DFT results

Crystal	Symmetry	System	Theory	Remark	Result
monoclinic LiPbBr$_{3}$	P2$_{1}$/m	-	r2SCAN	-	enthalpy of formation -1.43 eV/atom
trigonal WMo$_{2}$S$_{5}$Te	P3m1	-	PBEsol+DMFT	-	largest persistent d-electron local moment in the paramagnet 0.000 μB; largest instantaneous d-shell magnetic moment 1.764 μB
orthorhombic Al$_{2}$SSe$_{2}$	Imm2	cell parameters taken from Ga$_{2}$SSe$_{2}$	HSE06	-	calculated direct band gap 3.284 eV
Cd3Al2GaSb3Te3	Cm	-	rSCAN	doubtful: it includes the strain energy of another functional's geometry	enthalpy of formation -0.38 eV/atom
TiIr2Ga	I4/mmm	-	MACE-MPA-0 (machine-learned potential)	-	bulk modulus 242 GPa
orthorhombic ordered YSBr$_{0.5}$I$_{0.5}$	Pmm2	cell parameters taken from Sc$_{2}$S$_{2}$BrI	r2SCAN+rVV10	-	calculated direct band gap 2.284 eV
rhombohedral KRhS$_{2}$	R$\bar{3}$m	-	TASK	-	calculated direct band gap 1.684 eV
orthorhombic ordered MgS$_{0.2}$Se$_{0.8}$	Immm	-	rVV10	doubtful: it includes the strain energy of another functional's geometry	enthalpy of formation -1.30 eV/atom
GaB2P2Sb	P3m1	-	PET-OMat-S (machine-learned potential)	-	enthalpy of formation 0.05 eV/atom
monoclinic NaAgNb$_{6}$O$_{16}$	C2	-	PBEsol	-	mean atomic volume 12.3 Å³/atom
monoclinic ordered LiGaSe$_{1.5}$Te$_{0.5}$	C2	-1% biaxial strain parallel to (010)	DD-r2SCANH+SOC	-	calculated band-gap energy 3.35 eV
rhombohedral Bi	-	+1.6% biaxial strain parallel to (11$\bar{2}$0)	PBEsol	-	density of electronic states g(E) within roughly 0.2 eV on either side of the Fermi level 0.102 states/eV per atom; total energy per atom referenced to zero strain 3.473 meV atom⁻¹; half-trace of the in-plane stress tensor (compression negative) 0.983 GPa